Simulation summary

regular Si-Si bond plus added sulfur in the near-interface region of SiO2-covered Si(001) (model 3), 1.6 Å from interface 1 on the Si side by hybrid DFT (HSE06) (remark: one site in one model; shallow levels aren't counted) → charge state of lowest formation energy over the whole Si band gap 0.00 e